{"formula": "In₃Al₂GaSe₆ (indium aluminum gallium selenide)", "case": "freestanding sheet, uniaxial Δa/a0 = +0.75%, with a the shortest lattice vector", "xc": "DFT (LDA)", "calculated Eg^dir [eV]": 1.476}
{"formula": "A15 Nb₃Pb", "xc": "DFT-PBE", "density of states within about 0.2 eV of the Fermi energy [states/eV per atom]": 1.367}